K3Bi (10-10) (P63/mmc) covered by AlInAs2 (100) (P-4m2) [zincblende (110)], coincidence cell 2; r2SCAN+rVV10 with HSE06 band edges; E_v(AlInAs2) - E_v(K3Bi): -1.19 eV; E_c(AlInAs2) - E_c(K3Bi): 0.0336 eV
SrN6 (011) (Fddd) covered by InGaAs2 (100) (P-4m2) [zincblende (110)]; r2SCAN+rVV10 with HSE06 band edges; E_v(InGaAs2) - E_v(SrN6): 2.54 eV; E_c(InGaAs2) - E_c(SrN6): -1.81 eV
Ga2AsP (100) (P-4m2) [zincblende (110)] covered by SrTiO3 (110) (Pm-3m); r2SCAN+rVV10 with HSE06 band edges; E_v(SrTiO3) - E_v(Ga2AsP): -3.19 eV; E_c(SrTiO3) - E_c(Ga2AsP): -1.62 eV
CuBSe2 (110) (I-42d) covered by NdN (100) (Fm-3m); r2SCAN+rVV10 with HSE06 band edges (remark: 4f levels left out); E_v(NdN) - E_v(CuBSe2): 1.14 eV; E_c(NdN) - E_c(CuBSe2): -0.708 eV
P-1 CaGe2O5(100) on C2/c Ta2O5(110); r2SCAN+rVV10 with HSE06 band edges; E_v(CaGe2O5) - E_v(Ta2O5): -0.484 eV; E_c(CaGe2O5) - E_c(Ta2O5): -0.501 eV
CuBSe2 (110) (I-42d) covered by MgBe2N2 (10-11) (P-3m1), coincidence cell 2; r2SCAN+rVV10 with HSE06 band edges; E_v(MgBe2N2) - E_v(CuBSe2): 0.380 eV; E_c(MgBe2N2) - E_c(CuBSe2): 3.46 eV
HfO2 (001) (P42/nmc) covered by BN (100) (F-43m), coincidence cell 2; r2SCAN+rVV10 with HSE06 band edges; E_v(BN) - E_v(HfO2): 2.17 eV; E_c(BN) - E_c(HfO2): 1.66 eV
TlBr (110) (Pm-3m) covered by CdTe (110) (F-43m); r2SCAN+rVV10 with HSE06 band edges; E_v(CdTe) - E_v(TlBr): 0.933 eV; E_c(CdTe) - E_c(TlBr): 0.374 eV
Cu2CdSiTe4 (001) (I-42m) covered by NiBr2 (0001) (R-3m); r2SCAN+rVV10 with HSE06 band edges; E_v(NiBr2) - E_v(Cu2CdSiTe4): -2.05 eV; E_c(NiBr2) - E_c(Cu2CdSiTe4): 0.0921 eV
Cu3TaS4 (100) (P-43m) covered by K3OI (100) (Pm-3m); r2SCAN+rVV10 with HSE06 band edges; E_v(K3OI) - E_v(Cu3TaS4): 1.08 eV; E_c(K3OI) - E_c(Cu3TaS4): 0.591 eV
Si3N4 (10-10) (P31c) covered by Bi2GeTe4 (0001) (R-3m); r2SCAN+rVV10 with HSE06 band edges; E_v(Bi2GeTe4) - E_v(Si3N4): 1.38 eV; E_c(Bi2GeTe4) - E_c(Si3N4): -4.42 eV
Ba2MgWO6 (111) (Fm-3m) covered by Ba5Nb4O15 (0001) (P-3m1); r2SCAN+rVV10 with HSE06 band edges; E_v(Ba5Nb4O15) - E_v(Ba2MgWO6): -1.13 eV; E_c(Ba5Nb4O15) - E_c(Ba2MgWO6): -1.31 eV
SbI3 (10-11) (R-3) covered by HfO2 (010) (Pbca); r2SCAN+rVV10 with HSE06 band edges; E_v(HfO2) - E_v(SbI3): -2.66 eV; E_c(HfO2) - E_c(SbI3): 1.16 eV
Mg3Nb6O11 (0001) (P-3m1) covered by RuAs2 (010) (Pnnm); r2SCAN+rVV10 with HSE06 band edges; E_v(RuAs2) - E_v(Mg3Nb6O11): -0.439 eV; E_c(RuAs2) - E_c(Mg3Nb6O11): -0.623 eV
F-43m CuBr(110) on Fd-3m Si(110); r2SCAN+rVV10 with HSE06 band edges; E_v(CuBr) - E_v(Si): -0.777 eV; E_c(CuBr) - E_c(Si): 0.294 eV
SrTiO3 (110) (Pm-3m) covered by RbDyS2 (11-20) (R-3m), coincidence cell 2; r2SCAN+rVV10 with HSE06 band edges (remark: 4f levels left out); E_v(RbDyS2) - E_v(SrTiO3): 1.70 eV; E_c(RbDyS2) - E_c(SrTiO3): 1.50 eV
SrTiO3 (100) (Pm-3m) covered by BaI2 (100) (Pnma); r2SCAN+rVV10 with HSE06 band edges; E_v(BaI2) - E_v(SrTiO3): 1.92 eV; E_c(BaI2) - E_c(SrTiO3): 2.48 eV
ZnPdF6 (0001) (R-3) covered by BN (0001) (P63/mmc); r2SCAN+rVV10 with HSE06 band edges; E_v(BN) - E_v(ZnPdF6): 3.08 eV; E_c(BN) - E_c(ZnPdF6): 4.70 eV
SrS2 (100) (I4/mcm) covered by GdTaO4 (11-1) (P2/c); r2SCAN+rVV10 with HSE06 band edges (remark: 4f levels left out); E_v(GdTaO4) - E_v(SrS2): -3.37 eV; E_c(GdTaO4) - E_c(SrS2): -0.142 eV
Pnma SrTa2O6(100) on P21/m ZrSe3(001); r2SCAN+rVV10 with HSE06 band edges; E_v(SrTa2O6) - E_v(ZrSe3): -1.80 eV; E_c(SrTa2O6) - E_c(ZrSe3): 2.05 eV
Cu2MgSiS4 (010) (Pmn21) covered by MgO (100) (Fm-3m); r2SCAN+rVV10 with HSE06 band edges; E_v(MgO) - E_v(Cu2MgSiS4): -0.542 eV; E_c(MgO) - E_c(Cu2MgSiS4): 3.04 eV
BaZrO3 (110) (Pm-3m) covered by CsPbBr3 (110) (Pm-3m), coincidence cell 2; r2SCAN+rVV10 with HSE06 band edges; E_v(CsPbBr3) - E_v(BaZrO3): 3.40 eV; E_c(CsPbBr3) - E_c(BaZrO3): -0.255 eV
Fd-3m Si(100) on I4/mmm K2UO4(001); r2SCAN+rVV10 with HSE06 band edges; E_v(Si) - E_v(K2UO4): 2.15 eV; E_c(Si) - E_c(K2UO4): -0.0218 eV
Si (100) (Fd-3m) covered by CuAlSe2 (101) (I-42d), coincidence cell 4; r2SCAN+rVV10 with HSE06 band edges; E_v(CuAlSe2) - E_v(Si): -0.696 eV; E_c(CuAlSe2) - E_c(Si): 0.498 eV